Computed values

Task: estimate the r²SCAN+SOC result for In substituting for Ga (site 2 of 3) in Ca2Zn3Ga4Si (C222) (1 in 12) (remark: doubtful: it includes the strain energy of another functional's geometry).
Answer: substitution energy 0.2 eV

Q: What does DFT-r2SCAN give for a lead atom occupying a palladium lattice site in TiPdGe (#189) (1 in 9)?
A: The substitution energy is 3.6 eV.

Task: estimate the PET-MAD-S 1.6 (machine-learned potential) result for Hg substituting for Al in SrAlGeH (P3m1) (1 in 18).
Answer: substitution energy 0.8 eV

Task: estimate the rev-vdW-DF2 result for Sr substituting for K in KGeTe3 (P-1) (1 in 6) (remark: doubtful: it includes the strain energy of another functional's geometry).
Answer: substitution energy -0.7 eV

Task: estimate the DFT-HSE06 result for a tantalum atom occupying a tin lattice site in manganese distannide (#140) (1 in 16) (remark: doubtful).
Answer: substitution energy 1.0 eV

Task: estimate the PET-MAD-S 1.6 (machine-learned potential) result for an arsenic atom occupying an antimony lattice site in Cu3SbS4 (#31) (1 in 4).
Answer: substitution energy 0.2 eV

Q: What does PET-OMat-S (machine-learned potential) give for a cobalt atom occupying a copper lattice site in L10 AuCu (#123) (1 in 16)?
A: The substitution energy is 0.9 eV.

Task: estimate the DFT-PBEsol result for a sodium atom occupying a lanthanum lattice site in delafossite LaCuO2 (#166) (1 in 8).
Answer: substitution energy 6.8 eV

Task: estimate the DFT-HSE06 result for a hafnium atom occupying an yttrium lattice site in YPdZn (#157) (1 in 9).
Answer: substitution energy 0.9 eV

Task: estimate the WC result for a tantalum atom occupying a zirconium lattice site (12-fold site) in Zr6SiSb2 (#157) (1 in 18) (remark: doubtful: it includes the strain energy of another functional's geometry).
Answer: substitution energy 0.9 eV

Task: estimate the MACE-MPA-0 (machine-learned potential) result for Mo substituting for Nb (site 1 of 2) in Nb3Ni5Sb5 (C2) (1 in 6).
Answer: substitution energy 1.2 eV

Task: estimate the r²SCAN+D3(BJ) result for a bismuth atom occupying a tellurium lattice site in BaH2TeO2F4 (#31) (1 in 4) (remark: doubtful: it includes the strain energy of another functional's geometry).
Answer: substitution energy 0.6 eV